DFT results

| Formula | Symmetry | Method | Energy relative to the R3c structure [meV/atom] |
|---|---|---|---|
| tetragonal LiO$_{3}$Ta | P4/mbm | DFT (PBEsol) | 91.44 |